Computed values

With rev-vdW-DF2, we obtain for an ordered monolayer of the phosphonic acid C12H27O3P (R-PO(OH)2 → RPO3* + H2, R = dodecyl) on bare Cu(100) (4.51 molecules per nm², 2 per cell) (remark: this kind of calculation missed its lab check) a monolayer height, measured from the uncoated surface's highest atom to the molecules' highest atom with H omitted of 15.2 Å.